DFT results

| crystal | space group | system | method | binding energy of the lowest direct exciton [eV] | refractive index at 589 nm with excitons |
|---|---|---|---|---|---|
| Na2TaBiO6 | R3, rhombohedral | biaxial ε∥ = -1.6%, (0001) plane | HSE06+BSE | 0.403 | 2.430 |
| ordered Si0.5Ge0.5O2 | Cc, monoclinic | (001) in-plane biaxial strain of +1.6%, no out-of-plane cell relaxation | HSE06+BSE | 1.409 | 1.606 |